monoclinic Ag1 Zn11 Zr1 in C2/m by r2SCAN -> avg. Bader vol. (Zr) 16.8 Å^3, avg. Bader vol. (Ag) 17.6 Å^3, avg. Bader vol. (Zn) 14.5 Å^3
NdPtSb in P63mc by r2SCAN -> avg. Bader vol. (Nd) 20.0 Å^3, avg. Bader vol. (Pt) 26.8 Å^3, avg. Bader vol. (Sb) 26.3 Å^3
tetragonal Au2 Hf1 Pd6 in P42/mnm by r2SCAN -> avg. Bader vol. (Hf) 12.0 Å^3, avg. Bader vol. (Pd) 15.9 Å^3, avg. Bader vol. (Au) 17.9 Å^3
orthorhombic Np1 O4 Zn1 in Cmmm by r2SCAN+U -> avg. Bader vol. (Zn) 9.1 Å^3, avg. Bader vol. (Np) 14.2 Å^3, avg. Bader vol. (O) 12.7 Å^3